* monoclinic BiSbTi$_4$O$_{11}$ (Cm): DFT-LDA (remark: doubtful: the cell and its end members may not have kept one structure) energy of mixing from Bi2Ti4O11 and Sb2Ti4O11 in the C2/m structure -0.303 meV/atom